compound & symmetry & method & result \\
\hline
BaCu2Ga2 & I4/mmm, #139 & SevenNet-0 (machine-learned potential) & V/N 21 A^3/atom \\
TiMoSSe3 & P3m1, #156 & HSE06+D3(BJ) & bulk modulus 60 GPa \\